Computed values

crystal  space group  system  theory  remark  result
CCHCHCHCO* → CCHCHCHC* + O* on Pt(111)  -  -  harmonic transition-state theory on RPBE//rev-vdW-DF2  -  log10 of the forward rate constant in s⁻¹ (200 °C) -10.7; log10 of the forward rate constant in s⁻¹ (300 °C) -6.5; log10 of the forward rate constant in s⁻¹ (400 °C) -3.6; log10 of the backward rate constant in s⁻¹ (300 °C, per site at unit coverages) -0.8
zinc blende Si0.5Ge0.5  -  Fe substituting for Si (Fe_Si), an ordered alloy, charge 0, spin 2, about C3v symmetry, nucleus: Si with 4 Ge at 2.38 to 2.41 Å, 3.96 Å from the atom with the most spin, mean of 6 alike  HSE06  the isotropic part lacks core polarization  isotropic ²⁹Si hyperfine coupling a -5.03 MHz; axial ²⁹Si hyperfine coupling b (A∥ = a + 2b) -0.98 MHz
gaseous Zn(NH2)  -  name: amidozinc  binary-encounter-Bethe (BEB) theory on G0W0 levels//ωB97X-D3(BJ)  not checked against measurements  electron-impact ionization rate coefficient (Maxwellian electrons, kT = 2 eV) 4.1e-16 m³/s; electron-impact ionization rate coefficient (Maxwellian electrons, kT = 3 eV) 2.4e-15 m³/s; electron-impact ionization rate coefficient (Maxwellian electrons, kT = 5 eV) 1.2e-14 m³/s; electron-impact ionization rate coefficient (Maxwellian electrons, kT = 10 eV) 4.9e-14 m³/s
ordered Hf0.5Zr0.5O2  Pc, monoclinic  Al-N pair (Al_Hf–N_O), polar orthorhombic phase, Hf and Zr in alternate (001) planes, charge +3, spin 1/2, on the O site with 2 Hf and 1 Zr at a mean 2.11 Å, about C1 symmetry, nucleus: N with 2 O at 1.32 to 1.34 Å and 1 Al at 1.94 Å, part of the defect and with the most spin  r2SCAN on HSE06 geometries  in a test radical the isotropic part was over 25% off the all-electron value  isotropic ¹⁴N hyperfine coupling a 54.9 MHz; axial ¹⁴N hyperfine coupling b (A∥ = a + 2b) 35.0 MHz
Mg adatom on Ag(100)  -  -  PBEsol  the same calculation in r2SCAN+rVV10 missed its lab check on metal adatoms  adsorption energy from the free atom (negative if bound) -1.734 eV
bare (10-10) face of AlN  -  surface Al atom (bonded to 3 N, and to As of the adsorbate; 0.1 Å below the adsorbate-free surface's top heavy atom) beside intact adsorbed AsH3, surface coverage 1.08 nm⁻²  r2SCAN on r2SCAN+rVV10 geometries  at best metastable, as a reacted form is lower  Bader charge of Al (ground state) 2.35 e; Bader charge of Al (with the core hole, counting its charge) 2.48 e
θ-Al2O3  -  vacancy-assisted diffusion of substitutional Fe on Al sites, path: the lowest for long-range travel along one line, charge -3  HSE06  a rival form or path lies close; the supercell may bias an open shell's anisotropy; not checked against measurements  lowest principal value of the saddle's elastic dipole less the ground state's orientation average (positive if it expands the crystal) -12.1 eV; middle principal value of the saddle's elastic dipole less the ground state's orientation average (positive if it expands the crystal) 0.2 eV; highest principal value of the saddle's elastic dipole less the ground state's orientation average (positive if it expands the crystal) 2.7 eV
adsorbate-free Ir (111) facet  -  Mo atom (in Cl2MoO; bonded to O and 2 Cl, and to 2 Ir of the surface) of the adsorbed product of the step MoO2Cl2 → MoOCl2* + O*, surface coverage 0.98 nm⁻²  r2SCAN+rVV10  the product may have lower forms  bond length Mo-O 1.74 Å; shortest bond length Mo-Cl 2.26 Å; longest bond length Mo-Cl 2.34 Å; shortest bond length Mo-Ir (to the surface) 2.37 Å; longest bond length Mo-Ir (to the surface) 2.73 Å; height above the adsorbate-free surface's top heavy atom 2.1 Å
reaction Ru(dmbd)(CO)3* → Ru(dmbd)(CO)2* + CO* on Ru(10-15) precovered with 11.8 H per nm²  -  1.69 nm² cell, dmbd: 2,3-dimethylbutadiene  harmonic transition-state theory on rev-vdW-DF2  this method missed its lab check on clean surfaces' barriers; an adsorbed state may be short-lived; it may split as it lands; may be too fast, as any rise to the separated fragments isn't counted  log10 of the forward rate constant in s⁻¹ (200 °C) 10.1; log10 of the forward rate constant in s⁻¹ (300 °C) 10.5; log10 of the forward rate constant in s⁻¹ (400 °C) 10.7
amorphous In-Zn oxide (In:Zn = 1:3)  -  In atom (bonded to 6 O; 3.87 Å from the defect) at interstitial H (charge -1; as a hydroxyl; nearest metals Zn at 2.5 Å, Zn at 2.6 Å, Zn at 2.7 Å, Zn at 2.7 Å and Zn at 2.8 Å)  r2SCAN  such values missed their lab check, which had only other elements; a learned potential made the glass; it may ionize in a larger cell; metals trap two of the electrons, and in HSE06 such forms are almost never as stable as charge +1; includes a lasting rearrangement of the glass  quadrupole coupling C_Q of ¹¹⁵In 136 MHz; field-gradient asymmetry η 0.59
hydroxylated (010) surface of β-Ga2O3, with terminal and bridging OH at 5.8 and 5.8 nm⁻² respectively  -  etch step *Ga + *OH + HBr(g) → *Ga-Br + H2O(g) (HBr turning OH into H2O), A_cell = 1.37 nm²  rev-vdW-DF2//r2SCAN+rVV10  not checked against measurements; a barrierless path may exist; a higher saddle may lie on the way; the saddle covers only a later part of the step; the saddle covers only part of the step  reverse barrier (from the adsorbed products) 0.56 eV
outward migration of fluorine at the Co/Si-terminated (100) surface of CoSi  -  least strongly bound atom of the F adlayer (5.1 nm⁻², 4 per cell), from its lowest-energy site within 2.15 Å below the surface to its lowest-energy adsorption site, other adatoms remaining on the surface  RPBE + harmonic transition-state theory on rescaled rev-vdW-DF2 geometries and vibrations  not checked against measurements; the saddle leads to a state with another adatom moved  log10 of the rate constant in s⁻¹ (200 °C) 12.4; log10 of the rate constant in s⁻¹ (300 °C) 12.5; log10 of the rate constant in s⁻¹ (400 °C) 12.6
SiH3SiH2/CO-covered tetragonal MoSi2(112) (Si-terminated, 9.7 CO/nm²)  -  slab cell with a surface area of 1.24 nm²  rev-vdW-DF2  the surface itself rearranges; the layer rearranges into a lower form than its reference; an adsorbed state may be short-lived; the layer has a lower arrangement that the search missed; may include a further rebuilding of the surface  net Bader charge on the adsorbate 0.30 e; work function change on adsorption 0.18 eV; highest harmonic wavenumber of the adsorbate 2199 cm-1
α-cristobalite SiO2(101) with an F coverage of 4.9 nm⁻²  -  ligand transfer F* + B(CH3)3 → CH3* + BF(CH3)2, which hands CH3 to a top Si atom (originally bonded to 3 O and 1 F), 1.63 nm² slab cell  r2SCAN+rVV10  -  C-Si distance at the transition state (a bond that the reaction forms) 2.09 Å; B-F distance at the transition state (a bond that the reaction forms) 1.57 Å; B-C distance at the transition state (a bond that the reaction breaks) 1.82 Å; F-Si distance at the transition state (a bond that the reaction breaks) 1.79 Å; lower bound on the transition state's imaginary frequency 209 cm-1
interstitial oxygen in amorphous indium gallium zinc oxide (In:Ga:Zn = 2:3:1)  -  where the defect of charge 0 is a peroxide species, first O coordinated to Ga at 2.09 Å and In at 2.26 and 2.42 Å, second to In at 2.18 and 2.28 Å  r2SCAN  a learned potential made the glass; not checked against measurements, and a related check on crystals missed; a single hole may be bound too weakly; one site in one model; includes a lasting rearrangement of the glass; a lower form of another sort isn't counted  effective correlation energy U -0.72 eV
gaseous RuH2(PF3)2  -  name: dihydridobis(trifluorophosphine)ruthenium  binary-encounter-Bethe (BEB) theory on G0W0 levels//ωB97X-D3(BJ)  not checked against measurements  peak total electron-impact ionization cross section 19.1 Å²; electron energy at the peak of the ionization cross section 96 eV
amorphous multicomponent oxide with In, Ga and Zn cations in a mole ratio of 1:3:6  -  O atom (bonded to 2 Ga and 2 Zn; 3.25 Å from the defect) at an O vacancy (charge +2; the missing O was bonded to 1 Ga and 3 Zn; nearest metals Zn at 1.7 Å, Ga at 2.3 Å, Ga at 2.6 Å, Zn at 2.8 Å and Zn at 2.8 Å)  HSE06 on r2SCAN geometries  such values missed their lab check; a learned potential made the glass; includes a lasting rearrangement of the glass  quadrupole coupling C_Q of ¹⁷O -2.55 MHz
wurtzite BeO  P63mc  Re on Be's site  G0W0@r2SCAN + r2SCAN relaxation energies  spin-orbit coupling matters here, and is left out; less sure for a partly filled d or f shell; the host's gap may be too narrow; not converged with the cell's size; not checked against measurements  transition level above valence band (+1/0) 6.09 eV
4H-CSi  P63mc, hexagonal  Al-Al pair (Al_Si–Al_Si), 4H polytype, charge 0, spin 1, on the quasi-cubic site of Si and the quasi-cubic site of Si, about Cs symmetry, nucleus: Si with 4 C at 1.86 to 1.90 Å, 3.75 Å from the atom with the most spin  r2SCAN on HSE06 geometries  the ground state is unsure; probably depends on the cell's size; the isotropic part lacks core polarization  isotropic ²⁹Si hyperfine coupling a 7.72 MHz; axial ²⁹Si hyperfine coupling b (A∥ = a + 2b) -0.27 MHz
silicon oxycarbide (amorphous, 9 at% C, 0 at% H, model formula Si42C10O64)  -  reaction Si-O + HBr → Si-Br + H-O of one molecule with one Si-O bond, for one 1.68 Å Si–O bond selected for low transition-state energy, attacked Si coordinated by 3 O and 1 C, leaving O by 2 Si, Si–O–Si angle 125°  r2SCAN on r2SCAN+rVV10 geometries  not checked against measurements; the glass is a bond-switching model  energy of the molecule beside the bond before it reacts (relative to the free gas and the empty glass) -0.20 eV
Mo/o-Hf0.5Zr0.5O2/Mo stack in short circuit ((001)-oriented Pca2_1 film, (110)-oriented metal)  -  8 cation planes thick, ordered alloy, bcc Mo strained to fit the film, single domain, polarization counted from cubic fluorite, with Sn in place of all the outermost cations at its top interface, polarized away from the top interface  r2SCAN+rVV10  not checked against measurements; an interface reacted  out-of-plane zero-field polarization of the structure in the film's middle (counted from cubic fluorite) 44.2 μC/cm²; electric displacement field in the film's middle 41.9 μC/cm²; out-of-plane strain in the film's middle (relative to the bulk at the same in-plane lattice) 0.2 %
C interstitial defect in the vicinity of the nitrided SiO2/4H-SiC{0001} polar-face interface  -  2.2 Å into the amorphous SiO2 from interface 2, the C face, (000-1), of 4H-SiC against nitrided SiO2, bonded to 1 O + 1 Si at charge +2, bonded to 1 O + 2 Si at charge -2  HSE06  one site in one model; one charge is only metastable; includes a wider rearrangement of the stack; its rebonding leaves an atom further out short of a bond; the defect moves or rebonds away from this site; not converged with the cell's size; this method missed its lab check  transition level above valence band of 4H-SiC (0/-1) 3.35 eV; transition level below conduction band of 4H-SiC (0/-1) -0.22 eV; transition level above valence band of amorphous SiO2 (0/-1) 5.64 eV; transition level below conduction band of amorphous SiO2 (0/-1) 1.83 eV; transition level above valence band of 4H-SiC (0/-2) 3.26 eV; transition level below conduction band of 4H-SiC (0/-2) -0.13 eV
perovskite BaZrO3 with 1 Mg for Ba in 8 formula units  -  stress-free, space group Amm2, pseudocubic axes a ≤ b ≤ c  LDA  not checked against measurements; the cell is polar, so this may be a frozen ferroelectric's response; includes local shifts around the defects  ionic polarization from formal charges 17.6 μC/cm²
surface reaction CH3CCH_ads → CH3CC_ads + H_ads on HfN(100), Hf/N termination  -  -  harmonic transition-state theory on optB88-vdW//rev-vdW-DF2  the same calculation in rev-vdW-DF2 missed its lab check on barriers  log10 of the forward rate constant in s⁻¹ (200 °C) 4.7; log10 of the forward rate constant in s⁻¹ (300 °C) 6.3; log10 of the forward rate constant in s⁻¹ (400 °C) 7.4; log10 of the backward rate constant in s⁻¹ (300 °C, per site at unit coverages) 4.7; log10 of the reaction probability per collision from the gas (300 °C) 0.0